Simulation summary

KCu₂VTe₄ (Ama2), temperature: 600, bands: hse06, carriers: holes, doping: 19 by phonons at Γ and the response to a field (r²SCAN+rVV10) → DC dielectric constant specified in the AMSET settings 15.4, effective polar-mode energy Epo 9 meV
cubic antiperovskite Ca₃GeO (Pm3̄m), temperature: 300, doping: 18 by scattering in proportion to the density of states in r²SCAN → Seebeck coefficient α (n-type, carrier concentration 10¹⁸/cm³, 300 K, τ(E) ∝ 1/DOS(E)) -254 uV/K, Seebeck coefficient at room temperature and a hole concentration of 10¹⁸ cm⁻³ with a scattering rate proportional to the density of states 283 uV/K
(110)-oriented Au₃Ge₂Si₃P₆ surface (I4̄3m) by r2SCAN → surface energy σ 0.9 J/m2
Al₈C₅S₂ (P3̄m1) by HSE06 → volume 14 A^3/atom
(201̄)-oriented PbAs₂Te₄ surface (C2/c) by r²SCAN+rVV10 → surface energy σ 0.3 J/m2
Hf₂Ti₂N₅ (Cmcm) by r2SCAN → bulk elastic modulus 251 GPa
Sr₄CdSi (P2₁/m) by r2SCAN → volume 36 A^3/atom
LaPd₃Se₄ (Pm3̄n) by r2SCAN → percentage of the positive CTE contribution offset by negative-Grüneisen modes at room temperature (r2SCAN) 7 %, direction-averaged CLTE at room temperature (full QHA with r2SCAN) 8.8 10⁻⁶/K